DFT results

## RhAl (rhodium aluminide) (Pm-3m), In diffusion by exchange with a vacancy, substituting for Rh, as a complex with a vacant Rh site
r2SCAN results
net atomic charge of In from Bader analysis, lowest-energy state: -0.32 e
magnetic moment of the indium atom in the minimum-energy configuration: 0 μB
relaxation volume Ω$_{rel}$ of the lowest-energy state: 5.6 Å3
shortest In–Al interatomic distance in the most stable configuration: 2.71 angstrom
shortest In–Rh interatomic distance in the most stable configuration: 2.92 angstrom